First-principles data

titanium molybdenum antimonide Ti2MoSb (P4/mmm) | PBEsol | incompressibility: 157 GPa
Te2P2Se (R-3m) | rev-vdW-DF2 | incompressibility: 41 GPa
TiCu3 intermetallic (Pm-3m) | optB88-vdW | incompressibility: 125 GPa
calcium zinc gallium silicide CaZn2GaSi (I-4m2) | SevenNet-0 (machine-learned potential) | incompressibility: 62 GPa